Calculated properties

Compound, Symmetry, System, Theory, Remark, Result
RbK4F5, -, "(110) film, about 11 Å thick ({321} on the underlying cubic axes)", GGA-PBEsol, -, E_vac − E_CBM 1.0 eV
MoPd5, Cmmm, "(010) surface, 17.4 Å film", HSE, -, density of electronic states g(E) within roughly 0.2 eV on either side of the Fermi level 0.531 states/eV per atom
WTa₂, C2/m, "Nb incorporated on the W sublattice, 1/12 substitution", HSE, -, energy of substitution 0.2 eV
Al₇Cu₂Y₂Ca, R3̄m, -, GGA-PBEsol, -, density of electronic states g(E) within roughly 0.4 eV on either side of the Fermi level 0.404 states/eV per atom
Ru₂MgCaO₆, P312, -, GGA-PBEsol, not the ground state, mean atomic volume 12 A^3/atom
Cu₄Ni₄Sr₃, I4̄2m, "Y incorporated on the Sr sublattice, 1/9 substitution", r²SCAN, "doubtful: the average over energy may be far from the value at the Fermi level itself, and can even change the other way", density of electronic states g(E) within roughly 0.4 eV on either side of the Fermi level 0.429 states/eV per atom
PdRuAs, F4̄3m, "neutral vacancy on the Pd sublattice, calculated in a cell of 48 atoms", HSE, -, density of electronic states g(E) within roughly 0.4 eV on either side of the Fermi level 0.408 states/eV per atom
antiperovskite ZnFe₃C, -, "Ga incorporated on the Zn sublattice, 1/8 substitution", MS1, -, density of electronic states g(E) within roughly 0.4 eV on either side of the Fermi level 0.845 states/eV per atom; spin polarization around the Fermi energy -32.24 %; cell spin magnetic moment 49.72 μ_B; highest spin magnetic moment among all atomic sites 2.216 μ_B
delafossite CuLaO₂, -, "Nb incorporated on the La sublattice, 1/8 substitution", SOGGA, doubtful: it includes the strain energy of another functional's geometry, energy of substitution 4.6 eV
(110)-oriented WMgCa₂N₄ surface, Pmn2₁, 9.5 Å thick layer, SCAN, -, E_vac − E_VBM 3.7 eV
(100)-oriented ScSr₂O₃F surface, P4/nmm, 4.0 Å thick layer, SOGGA, -, E_vac − E_VBM 4.7 eV
Al₃Ga₂P₄As, Imm2, -, GGA-PBEsol, doubtful, m_e* 0.37 mₑ
CdZnSr₄O₆, C2/m, -, r²SCAN, -, m_e* 0.41 mₑ
Ti2NbPt3, Imma, "(001) surface, 17.7 Å film", GAM, doubtful: it includes the strain energy of another functional's geometry, specific surface energy 2.4 J/m²
CdZn₅Hg₄S₆Te₄, Cm, -, SevenNet-0 (machine-learned potential), -, E_f -0.4 eV atom⁻¹
InPdPtY, P6₃mc, -, v2-sregTM, -, density of electronic states g(E) within roughly 0.4 eV on either side of the Fermi level 0.542 states/eV per atom